{"compound": "hexagonal indium nitride", "method": "r2SCAN meta-GGA", "density ρ [g/cm³]": 6.86, "E_coh per atom [eV atom⁻¹]": 3.69, "expt.": "density 6810 kg/m³ (wurtzite, 300 K), cohesive energy 175.2 kcal/mol, or 3.799 eV per atom"}
{"compound": "InPt2Y2", "space_group": "P4/mbm, No. 127", "method": "r2SCAN meta-GGA", "width of the photon-energy range with indefinite permittivity [eV]": 0.00, "C* (CIE L*C*h)": 4, "color coordinate L*": 77, "CIELAB red–green component": 0.00, "b*": 4, "minimum plasma energy over polarizations [eV]": 4.25}
{"compound": "Y2C2O10S", "space_group": "C2, No. 5", "method": "r²SCAN, static, by perturbation theory", "powder-averaged static SHG coefficient [pm/V]": 2.74, "max. static d_eff (all polarizations parallel) [pm/V]": 4.16}
{"compound": "Hf2CeO6", "space_group": "Pca2_1, No. 29", "method": "r²SCAN, of the electrons alone, at long wavelengths", "refraction index": 2.333, "optical birefringence": 0.032}
{"compound": "Li2BaCdAs2", "space_group": "P21/c", "method": "HSE06 hybrid DFT", "calculated band gap [eV]": 1.33}
{"compound": "ThLa3As4", "space_group": "Pm-3m, No. 221", "method": "GGA-PBEsol", "electron-phonon resistivity at 300 K along the direction of highest conductivity [μΩ-cm]": 25.87, "ρ_max/ρ_min over crystal directions": 1.00, "phonon contribution to the electrical resistivity at 77 K (Ziman formula) [μΩ-cm]": 4.20, "temperature coefficient of resistivity (TCR) due to electron-phonon scattering at 300 K [% per K]": 0.36, "τ_Drude(300 K) [fs]": 18.7, "plasma frequency (PBEsol) [eV]": 3.18}
{"compound": "Y2Po3O9", "space_group": "C2", "method": "r2SCAN meta-GGA", "remark": "without LO-TO splitting", "maximum zone-center phonon frequency (no LO-TO splitting) [cm⁻¹]": 684}
{"compound": "SnNi2Y2", "space_group": "Immm, No. 71", "method": "a learned potential, quasi-harmonic to first order, on a structure that the potential relaxed and DFT didn't", "linear thermal expansion coefficient α_c at 300 K calculated with a machine learning interatomic potential [10⁻⁶/K]": 12.0}
{"compound": "TlZrS2", "space_group": "R-3m", "method": "GGA-PBEsol", "cell volume per atom [Å^3/atom]": 22.6}
{"compound": "Pt2RbB2", "space_group": "C2/m, No. 12", "method": "GGA-PBEsol", "formation energy per atom [eV atom⁻¹]": -0.33}
{"compound": "Si2HI", "space_group": "P3m1, No. 156", "method": "HSE06 hybrid DFT", "calculated E_g^dir [eV]": 2.00, "calculated fundamental gap including spin–orbit effects [eV]": 1.56}
{"compound": "HgRhY2", "space_group": "Fm-3m, No. 225", "system": "wavelength: 633, thickness: 10", "method": "GGA-PBEsol", "volume-normalized absorption cross-section of a small spherical particle in water, averaged over λ = 400–700 nm [μm² per μm³]": 19.2, "volume-normalized absorption cross-section of a small spherical particle in water, averaged over λ = 700–1350 nm [μm² per μm³]": 11.0, "mean imaginary relative permittivity ε″ due to interband transitions in the 800–2500 nm range": 16.1}
{"compound": "Ga4Au", "space_group": "Ccce, No. 68", "method": "r2SCAN meta-GGA", "width of the photon-energy range with indefinite permittivity [eV]": 0.00, "C* (CIE L*C*h)": 1, "color coordinate L*": 92, "CIELAB red–green component": -1, "b*": 0.00, "minimum plasma energy over polarizations [eV]": 6.27}
{"compound": "Sb4Te3", "space_group": "R3m, No. 160", "method": "rev-vdW-DF2", "net magnetization [Bohr magnetons per atom]": 0.00}
{"compound": "sodium hexafluoroarsenate", "space_group": "R-3, No. 148", "method": "r²SCAN+rVV10", "remark": "without LO-TO splitting", "maximum zone-center phonon frequency (no LO-TO splitting) [cm⁻¹]": 689}
{"compound": "RbNaSc2O4", "space_group": "P2/m", "method": "HSE06 hybrid DFT", "calculated band gap [eV]": 5.22}